Simulation summary

When I_{Se} in tetragonal ordered BeSe0.5Te0.5 (space group I-42d, #122) (1 in 16) is calculated with GGA-PBEsol, the calculated maximum bandgap in the neighbourhood of the Fermi energy is 1.951 eV and the calculated E_gap (HOMO-LUMO) is 0.000 eV.
When H_{O} (site 3 of 3) in beta-selenious anhydride (space group Pmc2_1, #26) (1 in 16) is calculated with v2-sregTM, the calculated maximum bandgap in the neighbourhood of the Fermi energy is 1.383 eV and the calculated E_gap (HOMO-LUMO) is 0.576 eV.
We ran HSE on N_{Se} in orthorhombic Cd6SSe2Te3 (space group C222, #21) (1 in 4) (remark: doubtful: the run may have ended in a false, metastable or unconverged electronic or spin state) and found that its calculated maximum bandgap in the neighbourhood of the Fermi energy is 0.934 eV.
We ran r2SCANh on neutral K_{i} in monoclinic KGeF3 (space group P2_1/m, #11) (30-atom cell) and found that its calculated maximum bandgap in the neighbourhood of the Fermi energy is 3.230 eV, its total spin moment m_s of the cell is 1 μB and its max. atomic spin moment m_s is 0.079 μB.
When K_{La} (site 1 of 2) in cubic lanthanum sesquioxide (space group Ia-3, #206) (1 in 16) is calculated with r²SCAN, the calculated maximum bandgap in the neighbourhood of the Fermi energy is 3.895 eV and the calculated E_gap (HOMO-LUMO) is 0.000 eV. When La2O3 (C-form, Ia-3) is measured, the optical gap is 5.6 eV (film, onset of strong absorption, UV absorption edge).
We ran r2SCAN+D4 on Br substituting for Te in Sr2OTe (space group Cmcm) (1 in 8) and found that its calculated maximum bandgap in the neighbourhood of the Fermi energy is 1.917 eV and its calculated E_gap (HOMO-LUMO) is 0.000 eV.
We ran GGA-PBEsol on trigonal SrBeAsH (space group P3m1, #156) and found that its calculated maximum bandgap in the neighbourhood of the Fermi energy is 1.351 eV and its calculated E_gap (HOMO-LUMO) is 1.351 eV.
When Ag_{Ni} in ilmenite nickel titanium trioxide (space group R-3, #148) (1 in 8) is calculated with DD-r2SCANH (remark: not the ground state), the calculated maximum bandgap in the neighbourhood of the Fermi energy is 2.565 eV, the calculated E_gap (HOMO-LUMO) is 0.000 eV, the total spin moment m_s of the cell is 15 μB and the max. atomic spin moment m_s is 1.726 μB.
We ran HSE on neutral F_{i} in rhombohedral Li3TaSSe3 (space group R3m, #160) (32-atom cell) and found that its calculated maximum bandgap in the neighbourhood of the Fermi energy is 2.815 eV, its calculated E_gap (HOMO-LUMO) is 0.501 eV, its total spin moment m_s of the cell is 1 μB and its max. atomic spin moment m_s is 0.272 μB.
When rhombohedral BaBiO3 (space group R-3) is calculated with TM, the calculated maximum bandgap in the neighbourhood of the Fermi energy is 0.280 eV and the calculated E_gap (HOMO-LUMO) is 0.280 eV.
When Bi_{Ta} in orthorhombic ditantalum pentoxide (Ta2O5) (space group Cmmm, #65) (8.33% Bi) is calculated with HSE, the calculated maximum bandgap in the neighbourhood of the Fermi energy is 3.334 eV and the calculated E_gap (HOMO-LUMO) is 3.334 eV. As measured, undoped Ta2O5 (phase not stated) has a band gap of 3.85 eV (crystalline).
We ran GW (G₀W₀@r2SCAN) on a neutral W vacancy in SrW2O6 (space group C2/m) (27-atom cell) and found that its calculated maximum bandgap in the neighbourhood of the Fermi energy is 5.773 eV and its calculated E_gap (HOMO-LUMO) is 5.773 eV.
When Mo substituting for Ga (4-fold site) in alpha-Ga4GeO8 (space group C2/m) (12.5% Mo) is calculated with r²SCAN (remark: doubtful: the cells may differ in a second way, such as a distortion that only some of them made, so their differences needn't come from the stated change), the calculated maximum bandgap in the neighbourhood of the Fermi energy is 1.838 eV and the calculated E_gap (HOMO-LUMO) is 0.000 eV.
When tetragonal CsAgC2 (space group P4_2/mmc, #131) is calculated with DFT-LDA, the calculated maximum bandgap in the neighbourhood of the Fermi energy is 2.597 eV and the calculated E_gap (HOMO-LUMO) is 2.597 eV.
When orthorhombic Rb2CoS2 (space group Ibam, #72) is calculated with r²SCAN (remark: not the ground state; doubtful: the cells may be in different spin or electronic states, so their differences needn't come from the stated change), the calculated maximum bandgap in the neighbourhood of the Fermi energy is 0.775 eV and the calculated E_gap (HOMO-LUMO) is 0.775 eV.
We ran HSE12s on lisiguangite (CuPtBiS3) and found that its calculated maximum bandgap in the neighbourhood of the Fermi energy is 1.624 eV and its calculated E_gap (HOMO-LUMO) is 1.624 eV.
When a sheet of TlOCl is calculated with HSEsol, the calculated maximum bandgap in the neighbourhood of the Fermi energy is 2.197 eV and the calculated E_gap (HOMO-LUMO) is 2.197 eV.
When neutral V_{Se} (site 4 of 8) in triclinic Cu4Ga3AlSe8 (space group P1, #1) (32-atom cell) is calculated with M05, the calculated maximum bandgap in the neighbourhood of the Fermi energy is 2.863 eV and the calculated E_gap (HOMO-LUMO) is 2.863 eV.
When orthorhombic ScBiFe2O6 (space group Amm2, #38) is calculated with DSH (remark: not the ground state), the calculated maximum bandgap in the neighbourhood of the Fermi energy is 4.308 eV, the calculated E_gap (HOMO-LUMO) is 4.308 eV and the max. atomic spin moment m_s is 4.208 μB.
When a neutral Hg-on-Te antisite (next to 2 Cd and 2 Hg) in Cd4HgS3Te2 (space group Cm) (30-atom cell) is calculated with HSE, the calculated maximum bandgap in the neighbourhood of the Fermi energy is 1.157 eV and the calculated E_gap (HOMO-LUMO) is 1.157 eV.
We ran HSE on neutral V_{Se} (site 2 of 4) in monoclinic PbCd5S2Se4 (space group Cm, #8) (36-atom cell) and found that its calculated maximum bandgap in the neighbourhood of the Fermi energy is 1.527 eV and its calculated E_gap (HOMO-LUMO) is 1.527 eV.
We ran HSE06+D3(BJ) on 1T-stannic selenide (space group P-3m1, #164) and found that its calculated maximum bandgap in the neighbourhood of the Fermi energy is 1.322 eV and its calculated E_gap (HOMO-LUMO) is 1.322 eV. Measurements on it find a band gap of 1.03 eV (CdI2 type, single crystal, 77 K, indirect, forbidden transitions, phonon energy ignored, optical absorption edge).
We ran HSE on P substituting for N (site 1 of 6) in YSc3In2N6 (space group P3m1) (1 in 24) and found that its calculated maximum bandgap in the neighbourhood of the Fermi energy is 1.252 eV and its calculated E_gap (HOMO-LUMO) is 1.252 eV.
When a neutral Li vacancy in CsLiMgS2 (space group I-4m2) (25-atom cell) is calculated with r²SCAN, the calculated maximum bandgap in the neighbourhood of the Fermi energy is 3.767 eV and the calculated E_gap (HOMO-LUMO) is 0.000 eV.